Calculated properties

| compound | system | theory | remark | nuclear quadrupole interaction constant C_Q(¹¹⁵In) [MHz] |
|---|---|---|---|---|
| reduced-density amorphous InGaZnO4 (ρ = 4.75 g cm⁻³) | In atom (bonded to 5 O; 3.56 Å from the defect) at an O vacancy holding one H (charge +1; as H on metal; the missing O was bonded to 1 In, 1 Ga and 1 Zn; nearest metals In at 2.0 Å, Zn at 2.0 Å, Ga at 3.4 Å, In at 3.6 Å and Zn at 4.1 Å) | LAK on r2SCAN geometries | such values missed their lab check, which had only other elements; a learned potential made the glass; the sign means little, as η is near 1 | 107 |